| formula | symmetry | case | lab value | method | result |
|---|---|---|---|---|---|
| rhombohedral Li₄NCl(112̄0) slab | No. 166 | 5.4-Å-thick slab | - | revPBE | CBM depth below vacuum 0.97 eV |
| Ni2Zn2SbAs | P4mm | P substituting for As, 1 in 4 | - | PBEsol | c-axis lattice parameter 6.845 angstrom; mean dopant-site bond length (CN = 5) 2.329 angstrom; volumetric strain based on volume per atom 1.222 % |
| AlNbO4 | Pbcn | Cl substituting for O (next to 1 Al and 2 Nb), 1 in 32 | - | r²SCAN | a 4.538 angstrom; b-axis lattice constant 11.29 angstrom; c-axis lattice parameter 4.812 angstrom; mean dopant-site bond length (CN = 3) 2.366 angstrom; volumetric strain based on volume per atom 2.387 % |
| theta-aluminum(III) oxide(100) slab | - | 11.6-Å-thick slab | bulk Al2O3 (α, R-3c): band gap 8.8 eV (direct) | PBE | computed Eg^dir 4.422 eV |
| monoclinic InSc₄YN₆ | No. 8 | Ti at the Sc position (Ti_Sc) (site 3 of 4), 1 in every 8 substituted | - | PET-OMat-S (machine-learned potential) | substitution energy 0.81 eV |
| monoclinic hafnium titanate | No. 4 | - | HfTiO4 (orthorhombic, Pbcn): optical gap 3.42 eV (film, annealed, indirect allowed transition, XPS Hf:Ti 0.38:0.62, optical absorption) | HSE06 | computed widest band gap in the vicinity of the Fermi level 4.367 eV; computed highest occupied to lowest unoccupied eigenvalue gap 4.367 eV |
| monoclinic GeSiN₂O(010) slab | No. 9 | 8.5-Å-thick slab | - | PBEsol | mean nearest-neighbor separation 1.685 angstrom; slab thickness between the outermost nuclei 7.125 angstrom; minimum interatomic distance 1.619 angstrom |
| hcp Au | P63/mmc | (0001) surface, 12.2 Å film | Au (fcc, Fm-3m): mean surface energy 1.4 J/m² (solid surface tension) | PBE | surface energy per unit area 0.65 J/m² |
| tetragonal AlSc₄N₅ | No. 87 | - | - | PBEsol | V/N 10.6 A^3/atom |
| Ti2TaW3 | P3m1 | (11-20) surface, 4.5 Å film | - | PET-OMAD-S (machine-learned potential) | surface energy per unit area 2.66 J/m² |
| trigonal iron trichloride | No. 149 | 2D slab, 1L nanosheet | - | PBEsol | highest spin moment of any atom 3.902 μ_B |
| Al2B3N4P | Cm | neutral N vacancy (next to 2 B), 30-atom cell | - | PBEsol | maximum change in position of a host atom 0.299 angstrom |